First-principles data

| Compound | Symmetry | Theory | Result |
|---|---|---|---|
| CaMnTa2N4 | Cmcm | r2SCAN meta-GGA | mean net atomic charge of Ca from Bader analysis 1.47 e; mean net atomic charge of Mn from Bader analysis 1.03 e; mean net atomic charge of Ta from Bader analysis 2.21 e; mean net atomic charge of N from Bader analysis -1.73 e |
| FeV(PO4)2 | P21/m | r2SCAN+U | slope of Eg versus pressure -19.2 meV/GPa; calculated V(dE_g/dV) 1.22 eV; calculated volume deformation potential of the minimum direct band gap 1.21 eV; logarithmic volume derivative of the magnetic moment 0.06; incompressibility K 63.6 GPa |
| La2AgGa | Fm-3m | r2SCAN meta-GGA | logarithmic volume derivative of the magnetic moment -4.79; incompressibility K 54.0 GPa |
| Na3NiO3 | P-1 | r2SCAN+U | magnetic moment per atom 0.00 μ_B/atom |